Computed values

1. Li4Tm3Sb2 (space group P-62m): DFT-r2SCAN density 5.55 g/cm³, energy above competing phases 366 meV/atom